Simulation summary

Within r²SCAN, Co$_{2}$Ir$_{3}$ [R-3m] is found to have a mass density of 17.63 g/cc, a decomposition energy ΔE$_{d}$ (compound minus competing phases) of 12 meV atom⁻¹, an atomisation energy per atom of 6.15 eV per atom and a density of states at the Fermi energy of 0.66 per eV per atom.

Ti$_{6}$V$_{2}$C$_{3}$N$_{4}$ [I4/mmm] was studied in r²SCAN, where its mass density equals 5.23 g/cc, its decomposition energy ΔE$_{d}$ (compound minus competing phases) equals 76 meV atom⁻¹, its atomisation energy per atom equals 6.65 eV per atom and its density of states at the Fermi energy equals 0.37 per eV per atom.

Cu2B2SeS3 [C2] was studied in r²SCAN, where its mass density equals 4.57 g/cc, its decomposition energy ΔE$_{d}$ (compound minus competing phases) equals 21 meV atom⁻¹ and its atomisation energy per atom equals 4.31 eV per atom.

BaLuGaO$_{4}$ [Pnma] was studied in r2SCAN+rVV10, where its mass density equals 6.37 g/cc, its decomposition energy ΔE$_{d}$ (compound minus competing phases) equals 59 meV atom⁻¹ and its atomisation energy per atom equals 6.03 eV per atom.

Within r²SCAN, CeHf$_{7}$O$_{16}$ [P-1] is found to have a mass density of 9.55 g/cc, a decomposition energy ΔE$_{d}$ (compound minus competing phases) of 33 meV atom⁻¹ and an atomisation energy per atom of 7.67 eV per atom.

KNbTeO$_{6}$ [Ima2] was studied in PBEsol, where its mass density equals 4.30 g/cc and its decomposition energy ΔE$_{d}$ (compound minus competing phases) equals -46 meV atom⁻¹.

Within r²SCAN, Mg$_{17}$Ga$_{12}$ [I-43m] is found to have a mass density of 3.72 g/cc, a decomposition energy ΔE$_{d}$ (compound minus competing phases) of 52 meV atom⁻¹, an atomisation energy per atom of 2.29 eV per atom and a density of states at the Fermi energy of 0.32 per eV per atom.

Within r2SCAN+rVV10, ordered In$_{0.5}$Al$_{0.5}$Sb [I-42d] is found to have a mass density of 5.05 g/cc, a decomposition energy ΔE$_{d}$ (compound minus competing phases) of -2 meV atom⁻¹ and an atomisation energy per atom of 3.22 eV per atom.

Within PBEsol, Sc$_{7}$Zr$_{11}$HgB$_{34}$Bi [P3m1] is found to have a mass density of 6.01 g/cc, a decomposition energy ΔE$_{d}$ (compound minus competing phases) of 21 meV atom⁻¹ and a density of states at the Fermi energy of 0.22 per eV per atom.

As measured, SnB4O7 (β, Pmn21) has a density of 4.44 g/cm³ (calculated from X-ray cell). SnB$_{4}$O$_{7}$ (tin tetraborate) [P-1] was studied in r²SCAN, where its mass density equals 2.87 g/cc, its decomposition energy ΔE$_{d}$ (compound minus competing phases) equals 24 meV atom⁻¹ and its atomisation energy per atom equals 6.34 eV per atom.

Within r2SCAN+U, W2O3 [R-3c] is found to have a mass density of 11.84 g/cc.

Rb2KVSe3S [Pnma] was studied in r2SCAN+rVV10, where its mass density equals 3.50 g/cc, its decomposition energy ΔE$_{d}$ (compound minus competing phases) equals 7 meV atom⁻¹ and its atomisation energy per atom equals 3.64 eV per atom.

Within r²SCAN, double perovskite Sr2AlTaO6 [Fm-3m] is found to have a mass density of 6.74 g/cc, a decomposition energy ΔE$_{d}$ (compound minus competing phases) of -55 meV atom⁻¹ and an atomisation energy per atom of 6.57 eV per atom.

KCa$_{6}$O$_{6}$(O$_{2}$) [P4/nmm] was studied in r2SCAN+U, where its mass density equals 3.20 g/cc, its decomposition energy ΔE$_{d}$ (compound minus competing phases) equals 60 meV atom⁻¹ and its density of states at the Fermi energy equals 0.21 per eV per atom.

Within r²SCAN, MgAu$_{2}$I$_{4}$ [P2/m] is found to have a mass density of 5.77 g/cc, a decomposition energy ΔE$_{d}$ (compound minus competing phases) of 67 meV atom⁻¹ and an atomisation energy per atom of 2.45 eV per atom.

Within r²SCAN, CoIr$_{4}$ [I4/m] is found to have a mass density of 20.15 g/cc, a decomposition energy ΔE$_{d}$ (compound minus competing phases) of 6 meV atom⁻¹, an atomisation energy per atom of 6.64 eV per atom and a density of states at the Fermi energy of 0.77 per eV per atom.

Sc$_{7}$C$_{5}$ [C2/m] was studied in r2SCAN+rVV10, where its mass density equals 3.68 g/cc, its decomposition energy ΔE$_{d}$ (compound minus competing phases) equals 86 meV atom⁻¹, its atomisation energy per atom equals 6.24 eV per atom and its density of states at the Fermi energy equals 0.42 per eV per atom.

Within r²SCAN, HoCoGa5 [P4/mmm] is found to have a mass density of 8.12 g/cc, a decomposition energy ΔE$_{d}$ (compound minus competing phases) of -6 meV atom⁻¹ and a density of states at the Fermi energy of 0.25 per eV per atom.

CuAu$_{3}$Al$_{2}$ [Pmn2$_{1}$] was studied in r²SCAN, where its mass density equals 12.73 g/cc, its decomposition energy ΔE$_{d}$ (compound minus competing phases) equals 18 meV atom⁻¹, its atomisation energy per atom equals 3.86 eV per atom and its density of states at the Fermi energy equals 0.22 per eV per atom.

Within r²SCAN, RbAc$_{5}$P$_{4}$Te$_{2}$ [P-3m1] is found to have a mass density of 6.33 g/cc, a decomposition energy ΔE$_{d}$ (compound minus competing phases) of 29 meV atom⁻¹ and an atomisation energy per atom of 4.77 eV per atom.

In the lab, Ni2B (I4/mcm) shows a density of 8.03 g/cm³ (X-ray). Ni$_{2}$B (dinickel boride) [I4/mcm] was studied in r²SCAN, where its mass density equals 8.32 g/cc, its decomposition energy ΔE$_{d}$ (compound minus competing phases) equals -20 meV atom⁻¹, its atomisation energy per atom equals 5.45 eV per atom and its density of states at the Fermi energy equals 0.57 per eV per atom.

Within r²SCAN, RhSnF7 [Pnna] is found to have a mass density of 4.51 g/cc and an atomisation energy per atom of 3.87 eV per atom.

Within SCAN, TiTaO$_{4}$ [P2$_{1}$] is found to have a mass density of 7.84 g/cc.

Within r²SCAN, CuAu-I In$_{0.5}$Al$_{0.5}$As is found to have a mass density of 4.75 g/cc, a decomposition energy ΔE$_{d}$ (compound minus competing phases) of 14 meV atom⁻¹ and an atomisation energy per atom of 3.42 eV per atom.

Experiment gives LiSrGaN2 (monoclinic) a density of 4.914 g/cm³ (173 K, calculated from X-ray cell). Within r²SCAN, LiSrGaN$_{2}$ [P2$_{1}$/c] is found to have a mass density of 4.88 g/cc, a decomposition energy ΔE$_{d}$ (compound minus competing phases) of 10 meV atom⁻¹ and an atomisation energy per atom of 3.89 eV per atom.

Within r²SCAN, Ba$_{2}$InNb$_{3}$O$_{10}$ [Amm2] is found to have a mass density of 5.53 g/cc and an atomisation energy per atom of 6.27 eV per atom.

When GaAsO4 (hexagonal, P3121) is measured, the density is 4.2 g/cm³ (calculated from X-ray cell). Within r2SCAN+rVV10, GaAsO$_{4}$ (gallium arsenate) [P2$_{1}$/c] is found to have a mass density of 6.13 g/cc and an atomisation energy per atom of 4.62 eV per atom.

Within PBEsol, V6CN [P-1] is found to have a mass density of 6.11 g/cc, a decomposition energy ΔE$_{d}$ (compound minus competing phases) of 65 meV atom⁻¹ and a density of states at the Fermi energy of 0.72 per eV per atom.

Within r²SCAN, Ba$_{2}$Ca(BO$_{3}$)$_{2}$ [C2/m] is found to have a mass density of 4.70 g/cc, a decomposition energy ΔE$_{d}$ (compound minus competing phases) of -30 meV atom⁻¹ and an atomisation energy per atom of 6.33 eV per atom.

Be$_{31}$InPTe$_{31}$ [P1] was studied in r²SCAN, where its mass density equals 4.98 g/cc, its decomposition energy ΔE$_{d}$ (compound minus competing phases) equals 11 meV atom⁻¹ and its atomisation energy per atom equals 3.48 eV per atom.

Within r²SCAN, Zr$_{2}$WRu$_{5}$B$_{2}$ [P4/mbm] is found to have a mass density of 10.89 g/cc, an atomisation energy per atom of 6.94 eV per atom and a density of states at the Fermi energy of 0.218 per eV per atom.

LiNb3O8 [P21/c] was studied in r²SCAN, where its mass density equals 4.99 g/cc, its decomposition energy ΔE$_{d}$ (compound minus competing phases) equals -14 meV atom⁻¹ and its atomisation energy per atom equals 6.50 eV per atom.